Simulation summary

| formula | symmetry | method | mean Bader effective charge Q_B of Ca [e] | mean Bader effective charge Q_B of Ge [e] | mean Bader effective charge Q_B of P [e] | mean Bader effective charge Q_B of O [e] |
|---|---|---|---|---|---|---|
| CaGeO8P2 | No. 15 | r²SCAN | 1.70 | 2.69 | 3.89 | -1.52 |